Simulation summary

When a surface Ru atom (bonded to 9 Ru, and to N of the adsorbate; 1.2 Å below the adsorbate-free surface's top heavy atom) beside adsorbed atomic N on O-precovered Ru(0001) (0.25 ML, hcp sites, 2×2) (coverage 0.99 per nm²) is calculated with r2SCAN ΔSCF on r2SCAN+rVV10 geometries, the Ru 3d5/2 XPS peak position on a Fermi-referenced binding-energy scale calibrated with one measured line is 279.92 eV, the ΔE$_B$(Ru 3d5/2) relative to the substrate line is -0.08 eV, the Ru 3d5/2 initial-state shift vs. the substrate line is -0.05 eV and the final-state contribution to the Ru 3d5/2 core-level shift relative to the substrate peak is -0.03 eV.